Computed values

| crystal | symmetry | functional | largest lasting moment of a d shell in the paramagnet [μB] | largest instantaneous moment of a d shell [μB] |
|---|---|---|---|---|
| TaFeB4 | P6/mmm | PBEsol+DMFT | 0.222 | 1.645 |